{"compound": "hydrogenated amorphous silicon carbonitride (SiCN:H) with 39% H (modelled as Si36N22C28H54)", "system": "reaction Si-N + H2O → Si-OH + H-N of one molecule with one Si-N bond, at the bond with the lowest transition state found", "method": "PBE0-D3(BJ) on r2SCAN+rVV10 geometries", "remark": "barely checked against measurements; the glass is a bond-switching model; probably about 0.2 eV too low, to judge by coupled cluster on molecules", "ΔE‡ relative to the molecule's lowest minimum beside the bond [eV]": 0.82}
{"compound": "amorphous HfO2 with 6.7 OH/nm²", "system": "reaction O-H* + Hf(OtBu)4 → O-Hf(OtBu)3* + tBuOH (Hf(OtBu)4 = tetrakis(tert-butoxo)hafnium) at a full inhibitor layer of trimethoxy(propyl)silane (bound by Si(nPr)(OMe)3 + H* → SiC5H13O2* + CH4O; 2.5 per nm²), 1.19 nm² cell", "method": "optB88-vdW//r2SCAN+rVV10", "remark": "not checked against measurements; crowded by its periodic images; from a constrained structure, not a true saddle; one patch of a glass that a learned potential made", "transition-state energy relative to the adsorbed state [eV]": 4.62}
{"compound": "amorphous Si3N4 with 4.3 NH2 and 4.3 NH per nm², carrying the product of Ru(tmm)(CO)3 → Ru(tmm)(CO)2* + CO", "system": "reaction Ru(tmm)(CO)2* + H2 → RuH(CO)2(tmm·H)* (and then RuC6H8O2 leaves to the gas), 1.16 nm² cell", "method": "rev-vdW-DF2//r2SCAN+rVV10", "remark": "not checked against measurements; its edge-sharing tetrahedra may be unusually reactive; one patch of a glass that a learned potential made; the slab has a lower form", "transition-state energy relative to the adsorbed state [eV]": 0.94, "transition-state energy relative to the separated reactants [eV]": 0.85, "ΔE, separated reactants → adsorbed products, annealed surface [eV]": -0.19, "reaction energy including product desorption, relative to the separated reactants, with the surface annealed [eV]": 0.35, "desorption energy of the gaseous by-product [eV]": 0.54}
{"compound": "α-quartz SiO2(0001) slab terminated with 9.7 fluorine atoms per nm²", "system": "etch step (*O)2SiF2 + CH3F(g) → (*O)SiF3 + *OCH3 (CH3F breaking the Si-O back bond), 1.44 nm² cell", "method": "RPBE//r2SCAN+rVV10", "remark": "r2SCAN+rVV10 missed its lab check on barriers", "ΔE‡ relative to the adsorbed reactants [eV]": 3.20, "transition-state energy relative to the separated reactants [eV]": 3.34, "reverse barrier [eV]": 2.13, "largest energy rise from any state to a later one on the reaction profile (overall barrier) [eV]": 3.34}
{"compound": "amorphous Ta2O5 with 4.7 OH/nm²", "system": "reaction O-H* + Mo(PhEt)2 → O-Mo(PhEt)(PhEt·H)* (Mo(PhEt)2 = bis(ethylbenzene)molybdenum), 1.27 nm² cell", "method": "HSE06-D3(BJ)//r2SCAN+rVV10", "remark": "r2SCAN+rVV10 missed its lab check on barriers; a lower path may exist; crowded by its periodic images; one patch of a glass that a learned potential made; the slab has a lower form", "transition-state energy relative to the adsorbed state [eV]": 1.35, "transition-state energy relative to the separated reactants [eV]": -0.29}
{"compound": "hydroxylated α-Al2O3 substrate, (0001) face, bridging OH site density 15.3 nm⁻²", "system": "reaction O-H* + AlMe2(OiPr) → O-AlMe(OiPr)* + CH4 (first ligand exchange), 1.37 nm² cell", "method": "RPBE//r2SCAN+rVV10", "remark": "r2SCAN+rVV10 missed its lab check on barriers", "forward reaction barrier from the adsorbed state [eV]": 0.84, "transition-state energy relative to the separated reactants [eV]": 0.23, "barrier for the back reaction of the adsorbed products [eV]": 1.76}
{"compound": "Si(110), with one H on each top Si atom", "system": "etch step (*Si)(*SiH)2SiF + HF(g) → (*SiH)2SiF2 + *SiH (HF breaking the Si-Si back bond), 1.25 nm² cell", "method": "HSE06-D3(BJ)//r2SCAN+rVV10 with a CCSD(T) cluster correction", "remark": "r2SCAN+rVV10 missed its lab check on barriers", "ΔE‡ relative to the adsorbed reactants [eV]": 2.05, "transition-state energy relative to the separated reactants [eV]": 1.79, "reverse barrier [eV]": 2.74}
{"compound": "bare GaN(10-10) surface", "system": "reaction Mg(C5H5)2(g) → MgC5H5* + C5H5* (dissociative adsorption; MgC5H5 goes to the N atom and C5H5 to the Ga atom) at two top atoms that surface each other across a trough (bare Ga and bare N), 1.32 nm² cell", "method": "r2SCAN+rVV10", "remark": "this method missed its lab check on barriers; a higher saddle may lie on the way; a lower path may exist; crowded by its periodic images; the saddle covers only a later part of the step", "ΔE‡ (from the start of the path) [eV]": 0.43, "transition-state energy relative to the separated reactants [eV]": -2.28, "reverse barrier [eV]": 0.18}
{"compound": "clean Si(001)-2×1 with its outermost two layers replaced by Ge", "system": "reaction AsH3(g) → AsH2* + H* (dissociative adsorption) at the two atoms of one dimer (bare Ge and bare Ge), 2.36 nm² cell", "method": "rev-vdW-DF2//r2SCAN+rVV10", "remark": "r2SCAN+rVV10 missed its lab check on barriers", "forward reaction barrier from the adsorbed state [eV]": 0.81, "transition-state energy relative to the separated reactants [eV]": 0.16, "reverse barrier [eV]": 1.54}
{"compound": "bare TiN(100)", "system": "reaction Mo(PhEt)2 → Mo(PhEt)* + PhEt* (Mo(PhEt)2 = bis(ethylbenzene)molybdenum) at a full inhibitor layer of acetylacetone (enol) (bound by Hacac → C5H7O2* + ½ H2; 3.4 per nm²), less one molecule per cell,, 1.78 nm² cell", "method": "rev-vdW-DF2//r2SCAN+rVV10", "remark": "not checked against measurements; from a constrained structure, not a true saddle; its electronic state is in doubt", "transition-state energy relative to the adsorbed state [eV]": 5.73}
{"compound": "amorphous phase of Nb2O5", "system": "reaction Nb-O + H2O → Nb-OH + H-O of one molecule with one Nb-O bond, at one 2 Å bond picked as typical, with the attacked Nb bonded to 6 O, and the leaving O to 2 Nb at an angle of 163° to the bond", "method": "PBE0-D3(BJ) on r2SCAN+rVV10 geometries", "remark": "barely checked against measurements; a learned potential made the glass; other bonds change too; probably about 0.2 eV too low, to judge by coupled cluster on molecules; the search is unsure in glasses with a metal; includes the molecule's move from another atom, where it may react more easily; the attacked bond doesn't fully break", "ΔE‡ relative to the molecule's lowest minimum beside the bond [eV]": 1.36}
{"compound": "2×1-reconstructed clean Si(001)", "system": "reaction SiH2Cl2(g) → SiHCl2* + H* (dissociative adsorption; SiHCl2 goes to the P atom and H to the Si atom) at the two atoms of one dimer (bare Si and bare P), 2.36 nm² cell", "method": "HSE06-D3(BJ)//r2SCAN+rVV10", "remark": "r2SCAN+rVV10 missed its lab check on barriers; a lower path may exist; its electronic state is in doubt", "forward reaction barrier from the adsorbed state [eV]": 0.63, "transition-state energy relative to the separated reactants [eV]": 0.00, "reverse barrier [eV]": 1.71, "maximum uphill energy along the reaction pathway, from any state to any later one [eV]": 0.63}
{"compound": "bare (111) face of copper", "system": "reaction RuO4 → RuO4* (between the inhibitors) at a full inhibitor layer of benzotriazole (bound by benzotriazole → C6H4N3* + ½ H2; 4.7 per nm²), less one molecule per cell,, 1.48 nm² cell", "method": "optB88-vdW//r2SCAN+rVV10", "remark": "not checked against measurements; the adsorbed precursor is ionized, so this holds only at about one per cell; the inhibitors move aside, over an unknown barrier; the top may be a constrained point on the way into the layer", "transition-state energy relative to the adsorbed state [eV]": 0.22}
{"compound": "adsorbate-free Si(001)-2×1 with one C atom on the nearest crystallographically similar top site not bonded to the site", "system": "reaction SiH3CH3(g) → SiH2CH3* + H* (dissociative adsorption) at the two atoms of one dimer (bare Si and bare Si), 2.36 nm² cell", "method": "HSE06-D3(BJ)//r2SCAN+rVV10", "remark": "r2SCAN+rVV10 missed its lab check on barriers", "forward reaction barrier from the adsorbed state [eV]": 0.25, "transition-state energy relative to the separated reactants [eV]": -0.41, "reverse barrier [eV]": 2.02}
{"compound": "H-covered GaP(001)-2×2", "system": "reaction In(CH3)3(g) + H* → In(CH3)2* + CH4(g) (exchange with a surface group; the molecule's C atom bonds to the surface group's H atom, and the rest of the molecule stays on the surface) at a surface P atom, one H on each dimer, 1.18 nm² cell", "method": "HSE06-D3(BJ)//r2SCAN+rVV10", "remark": "not checked against measurements", "forward reaction barrier from the adsorbed state [eV]": 0.87, "transition-state energy relative to the separated reactants [eV]": -0.27, "barrier for the back reaction of the adsorbed products [eV]": 1.75, "overall activation energy, largest rise from any state to a later one, with desorption included [eV]": 0.87}
{"compound": "bare (110) face of molybdenum", "system": "reaction Ru(dmpd)2 → C14H21Ru* + H* (by C-H scission; Ru(dmpd)2 = bis(2,4-dimethylpentadienyl)ruthenium), 1.12 nm² cell", "method": "RPBE//r2SCAN+rVV10", "remark": "r2SCAN+rVV10 missed its lab check on barriers; the adsorbed molecule has a nearly broken bond", "transition-state energy relative to the adsorbed state [eV]": 0.29}
{"compound": "bare W(110)", "system": "reaction EtI → C2H5* + I* (EtI = iodoethane), 1.13 nm² cell", "method": "RPBE//r2SCAN+rVV10", "remark": "r2SCAN+rVV10 missed its lab check on barriers", "transition-state energy relative to the adsorbed state [eV]": 0.17, "transition-state energy relative to the separated reactants [eV]": -0.31}
{"compound": "amorphous MoO3 with 4.1 OH/nm² (model of the native oxide on Mo)", "system": "reaction OH* + H2 → H* + H2O, 1.46 nm² cell", "method": "HSE06-D3(BJ)//r2SCAN+rVV10", "remark": "r2SCAN+rVV10 missed its lab check on barriers; a higher saddle may lie on the way; a lower path may exist; one patch of a glass that a learned potential made", "transition-state energy relative to the adsorbed state [eV]": 1.42, "transition-state energy relative to the separated reactants [eV]": 1.26}
{"compound": "α-AlF3(01-12) at its fivefold-coordinated site", "system": "ligand transfer F* + Sn(acac)2 → acac* + SnF(acac), which hands acac to a top Al atom (originally bonded to 5 F), 1.92 nm² cell", "method": "ωB97M-V//r2SCAN+rVV10", "remark": "r2SCAN+rVV10 missed its lab check on barriers; a higher saddle may lie on the way; a lower path may exist; the saddle covers only a later part of the step; the saddle may be that of another motion", "ΔE‡ relative to the initial state [eV]": 0.30, "transition-state energy relative to the separated reactants [eV]": -1.90, "overall energy barrier, desorption included (largest energy rise from any state to any later state) [eV]": 1.10}
{"compound": "clean Ge(001)-2×1, strained by +1.5% in its plane", "system": "reaction GeH4(g) → GeH3* + H* (dissociative adsorption) at the two atoms of one dimer (bare Ge and bare Ge), 2.64 nm² cell", "method": "rev-vdW-DF2//r2SCAN+rVV10", "remark": "r2SCAN+rVV10 missed its lab check on barriers", "forward reaction barrier from the adsorbed state [eV]": 0.63, "transition-state energy relative to the separated reactants [eV]": 0.32, "reverse barrier [eV]": 1.63, "maximum uphill energy along the reaction pathway, from any state to any later one [eV]": 0.63}
{"compound": "Cu2O(100) with 5.6 bridging OH per nm² (a model of copper's native oxide)", "system": "reaction Mo(MeCp)(CO)2(NO) → C8H6MoNO3* + H* (by C-H scission; Mo(MeCp)(CO)2(NO) = dicarbonyl(methylcyclopentadienyl)(nitrosyl)molybdenum), 1.43 nm² cell", "method": "HSE06-D3(BJ)//r2SCAN+rVV10", "remark": "r2SCAN+rVV10 missed its lab check on barriers; a lower path may exist", "transition-state energy relative to the adsorbed state [eV]": 1.92, "transition-state energy relative to the separated reactants [eV]": 0.89}
{"compound": "amorphous phase of TiSi2O6", "system": "reaction Ti-O + H2O → Ti-OH + H-O of one molecule with one Ti-O bond, at one 1.8 Å bond picked as typical, with the attacked Ti bonded to 5 O, and the leaving O to 1 Si and 1 Ti at an angle of 123° to the bond", "method": "PBE0-D3(BJ) on r2SCAN+rVV10 geometries", "remark": "barely checked against measurements; a learned potential made the glass; other bonds change too; probably about 0.2 eV too low, to judge by coupled cluster on molecules; the search is unsure in glasses with a metal; includes the molecule's move from another atom, where it may react more easily; the attacked bond doesn't fully break; a higher saddle may lie on the way", "ΔE‡ relative to the molecule's lowest minimum beside the bond [eV]": 1.22}
{"compound": "adsorbate-free Si(001)-2×1 with one Ga atom on the nearest crystallographically similar top site not bonded to the site", "system": "reaction BH3(g) → BH2* + H* (dissociative adsorption) at the two atoms of one dimer (bare Si and bare Si), 2.36 nm² cell", "method": "rev-vdW-DF2//r2SCAN+rVV10", "remark": "r2SCAN+rVV10 missed its lab check on barriers", "forward reaction barrier from the adsorbed state [eV]": 0.07, "transition-state energy relative to the separated reactants [eV]": -1.88, "reverse barrier [eV]": 0.05}
{"compound": "Re(0001) + 1.0 Br nm⁻² (terrace)", "system": "etch step *ReBr + *Br → ReBr2(g) (the Re is an adatom, and takes Br from the terrace), 1.05 nm² cell", "method": "r2SCAN+rVV10", "remark": "not checked against measurements; a higher saddle may lie on the way", "ΔE‡ [eV]": 0.79, "ETS − E_products(ads) [eV]": 0.52}